{"compound": "monoclinic ordered Cd0.5Mg0.25Zn0.25S0.25Te0.75", "space_group": "Cm", "method": "HSE06", "remark": "doubtful: it includes the strain energy of another functional's geometry", "alloy formation enthalpy from the P3m1 parent compounds Cd2Zn2STe3 and Cd2Mg2STe3 [meV atom⁻¹]": 1.593}